* beta-trisilicon tetranitride (space group P6_3/m), Au_{i} defect: DD-RSH-CAM (remark: a lower state may be missing; a charge may not be stable; this method missed its lab check on levels) emission width at 300 K (hole capture at charge 0) 0.63 eV